{"formula": "Ni", "case": "(110) surface, d_slab = 3.7 Å", "xc": "GGA-PBEsol", "electronic DOS in a window of about ±0.2 eV centered on the Fermi energy [states/eV per atom]": 1.834, "degree of spin polarisation around EF [%]": -82.97, "largest local spin magnetic moment μ_spin [μ_B]": 0.833}
{"formula": "Mg3Ru2", "sg": "P4132", "case": "(001) surface, 6.9 Å film", "xc": "GGA-PBE", "electronic DOS in a window of about ±0.2 eV centered on the Fermi energy [states/eV per atom]": 0.500}
{"formula": "Ru2Si", "sg": "Pnma", "case": "(100) surface, 10.5 Å film", "xc": "r²SCAN", "electronic DOS in a window of about ±0.2 eV centered on the Fermi energy [states/eV per atom]": 0.779}
{"formula": "Cr5 W2", "sg": "C2/m", "case": "(110) surface, d_slab = 4.0 Å", "xc": "GGA-PBE", "remark": "doubtful", "electronic DOS in a window of about ±0.2 eV centered on the Fermi energy [states/eV per atom]": 1.137}
{"formula": "As2 In4 N1 P1", "sg": "R3m", "xc": "r²SCAN", "electronic DOS in a window of about ±0.2 eV centered on the Fermi energy [states/eV per atom]": 0.076}
{"formula": "Fe1 Mn1 Ni2", "sg": "I-4m2", "case": "(100) surface, d_slab = 3.6 Å", "xc": "r²SCAN", "electronic DOS in a window of about ±0.2 eV centered on the Fermi energy [states/eV per atom]": 0.851, "largest local spin magnetic moment μ_spin [μ_B]": 4.135}
{"formula": "Ni3Sn-type Ti3In", "case": "(0001) surface, d_slab = 7.1 Å", "xc": "revPBE", "electronic DOS in a window of about ±0.2 eV centered on the Fermi energy [states/eV per atom]": 2.135}
{"formula": "La", "case": "film with its surfaces parallel to the (10-10) planes, ~10 Å thick", "xc": "r2SCAN+rVV10", "electronic DOS in a window of about ±0.2 eV centered on the Fermi energy [states/eV per atom]": 1.748}